In-Ga-Zn oxide (amorphous, 1:1:4 metal atomic ratio), O atom (bonded to 1 In, 1 Ga and 2 Zn at 1.87 to 2.16 Å), sample 5, generated by quenching, no defect introduced by DFT-r2SCAN (remark: such values missed their lab check; a learned potential made the glass) → ¹⁷O quadrupole coupling C_Q (eQV_zz/h) -2.41 MHz, quadrupole asymmetry parameter η 0.72
Ga-Zn-O in the amorphous phase (Ga:Zn at. ratio 1:1), O atom (bonded to 2 Ga and 1 Zn; 3.19 Å from the defect) at an O vacancy holding one H (charge -1; as H on metal; the missing O was bonded to 2 Ga and 1 Zn; nearest metals Ga at 1.9 Å, Zn at 2.1 Å, Ga at 2.6 Å, Zn at 3.0 Å and Zn at 3.1 Å) by LAK on r²SCAN geometries (remark: such values missed their lab check; a learned potential made the glass; metals trap two of the electrons) → ¹⁷O quadrupole coupling C_Q (eQV_zz/h) 4.46 MHz
InGaZnO4 quenched into the amorphous state at 3 K ps⁻¹, O atom (bonded to 2 In and 1 Ga at 1.83 to 2.07 Å), sample 6, generated by quenching, no defect introduced by HSE06 on r²SCAN geometries (remark: such values missed their lab check; a learned potential made the glass) → ¹⁷O quadrupole coupling C_Q (eQV_zz/h) 5.75 MHz
Ga-Zn-O in the amorphous phase (Ga:Zn at. ratio 2:1), O atom (bonded to 3 Ga at 1.82 to 1.92 Å), sample 3, generated by quenching, no defect introduced by DFT-r2SCAN (remark: such values missed their lab check; a learned potential made the glass) → ¹⁷O quadrupole coupling C_Q (eQV_zz/h) 5.63 MHz, quadrupole asymmetry parameter η 0.33
In-Ga-O in the amorphous phase (In:Ga at. ratio 3:1), O atom (bonded to 3 In and 1 Ga at 1.88 to 2.33 Å), sample 5, generated by quenching, no defect introduced by DFT-r2SCAN (remark: such values missed their lab check; a learned potential made the glass) → ¹⁷O quadrupole coupling C_Q (eQV_zz/h) -2.32 MHz, quadrupole asymmetry parameter η 0.36
Ga-Zn-O in the amorphous phase (Ga:Zn at. ratio 5:1), O atom (bonded to 3 Ga; 2.38 Å from the defect) at interstitial H (charge -1; as H on metal; nearest metals Ga at 1.6 Å, Ga at 1.7 Å, Ga at 2.8 Å, Ga at 3.0 Å and Ga at 3.1 Å) by DFT-r2SCAN (remark: such values missed their lab check; a learned potential made the glass; usually not the lowest form at this charge) → ¹⁷O quadrupole coupling C_Q (eQV_zz/h) 5.02 MHz, quadrupole asymmetry parameter η 0.43
amorphous In-Ga-Zn oxide (In:Ga:Zn = 2:1:1), O atom (bonded to 2 In and 1 Ga; 3.82 Å from the defect) at interstitial H (charge +1; as a hydroxyl; nearest metals Ga at 2.3 Å, In at 2.6 Å, In at 2.8 Å, Ga at 3.1 Å and In at 3.2 Å) by DFT-r2SCAN (remark: such values missed their lab check; a learned potential made the glass; includes a lasting rearrangement of the glass) → ¹⁷O quadrupole coupling C_Q (eQV_zz/h) 5.09 MHz, quadrupole asymmetry parameter η 0.35
a-In2O3, O atom (bonded to 3 In; 3.95 Å from the defect) at an O vacancy (charge +2; the missing O was bonded to 3 In; nearest metals In at 2.3 Å, In at 2.4 Å, In at 3.3 Å, In at 3.4 Å and In at 4.0 Å) by DFT-r2SCAN (remark: such values missed their lab check; a learned potential made the glass; includes a lasting rearrangement of the glass) → ¹⁷O quadrupole coupling C_Q (eQV_zz/h) 5.46 MHz, quadrupole asymmetry parameter η 0.43
amorphous In-Ga oxide (In:Ga = 2:1), O atom (bonded to 2 In and 1 Ga at 1.85 to 2.15 Å), defect-free, quenched sample 5 by DFT-r2SCAN (remark: such values missed their lab check; a learned potential made the glass) → ¹⁷O quadrupole coupling C_Q (eQV_zz/h) 5.98 MHz, quadrupole asymmetry parameter η 0.16
In-Zn-O in the amorphous phase (In:Zn at. ratio 1:2), O atom (bonded to 1 In and 2 Zn; 3.54 Å from the defect) at an O vacancy (charge 0; the missing O was bonded to 1 In and 3 Zn; nearest metals Zn at 1.5 Å, Zn at 1.7 Å, Zn at 1.8 Å, In at 2.8 Å and In at 2.9 Å) by DFT-r2SCAN (remark: such values missed their lab check; a learned potential made the glass) → ¹⁷O quadrupole coupling C_Q (eQV_zz/h) 3.14 MHz, quadrupole asymmetry parameter η 0.21
In-Ga-Zn oxide (amorphous, 3:2:1 metal atomic ratio), O atom (bonded to 1 In and 2 Ga; 2.50 Å from the defect) at an O vacancy (charge +2; the missing O was bonded to 1 In and 2 Ga; nearest metals In at 1.9 Å, Ga at 2.2 Å, Ga at 2.7 Å, Ga at 3.4 Å and Ga at 3.5 Å) by LAK on r²SCAN geometries (remark: such values missed their lab check; a learned potential made the glass; includes a lasting rearrangement of the glass) → ¹⁷O quadrupole coupling C_Q (eQV_zz/h) 4.69 MHz
In-Zn-O in the amorphous phase (In:Zn at. ratio 1:5), O atom (bonded to 1 In and 3 Zn; 3.47 Å from the defect) at interstitial H (charge +1; as a hydroxyl; nearest metals Zn at 2.4 Å, Zn at 2.4 Å, Zn at 2.5 Å, Zn at 2.6 Å and Zn at 2.7 Å) by LAK on r²SCAN geometries (remark: such values missed their lab check; a learned potential made the glass; includes a lasting rearrangement of the glass) → ¹⁷O quadrupole coupling C_Q (eQV_zz/h) -2.92 MHz
In-Ga-O in the amorphous phase (In:Ga at. ratio 1:2), O atom (bonded to 2 In and 2 Ga; 3.32 Å from the defect) at interstitial H (charge -1; as a hydroxyl; nearest metals Ga at 2.5 Å, Ga at 2.6 Å, In at 2.9 Å, In at 3.1 Å and Ga at 3.3 Å) by HSE06 on r²SCAN geometries (remark: such values missed their lab check; a learned potential made the glass; it may ionize in a larger cell; metals trap two of the electrons, and in HSE06 such forms are almost never as stable as charge +1) → ¹⁷O quadrupole coupling C_Q (eQV_zz/h) -2.28 MHz
In-Ga-Zn oxide (amorphous, 2:3:1 metal atomic ratio), O atom (bonded to 1 In and 2 Ga; 3.42 Å from the defect) at an O vacancy (charge +2; the missing O was bonded to 1 In and 2 Ga; nearest metals In at 2.0 Å, Ga at 2.3 Å, Ga at 2.5 Å, Ga at 3.5 Å and Ga at 3.7 Å) by DFT-r2SCAN (remark: such values missed their lab check; a learned potential made the glass; includes a lasting rearrangement of the glass) → ¹⁷O quadrupole coupling C_Q (eQV_zz/h) 5.83 MHz, quadrupole asymmetry parameter η 0.22
In-Ga-Zn oxide (amorphous, 1:4:1 metal atomic ratio), O atom (bonded to 1 In, 1 Ga and 1 Zn at 1.86 to 2.06 Å), sample 7, generated by quenching, no defect introduced by DFT-r2SCAN (remark: such values missed their lab check; a learned potential made the glass; the sign means little, as η is near 1) → ¹⁷O quadrupole coupling C_Q (eQV_zz/h) 3.92 MHz, quadrupole asymmetry parameter η 0.97
In-Zn-O in the amorphous phase (In:Zn at. ratio 2:1), O atom (bonded to 3 In at 2.12 to 2.18 Å), sample 5, generated by quenching, no defect introduced by HSE06 on r²SCAN geometries (remark: such values missed their lab check; a learned potential made the glass) → ¹⁷O quadrupole coupling C_Q (eQV_zz/h) 3.20 MHz